formula  system  theory  remark  ¹⁷O C_Q [MHz]
amorphous InGaZnO4 (cooled at 3 K/ps)  O atom (bonded to 2 In, 1 Ga and 1 Zn; 2.93 Å from the defect) at an O vacancy holding one H (charge -1; as H on metal; the missing O was bonded to 2 In and 1 Ga; nearest metals Ga at 1.7 Å, In at 1.8 Å, In at 2.2 Å, Ga at 3.3 Å and Zn at 3.5 Å)  HSE06 on r2SCAN geometries  such values missed their lab check; a learned potential made the glass; it may ionize in a larger cell; metals trap two of the electrons, and in HSE06 such forms are almost never as stable as charge +1  -2.60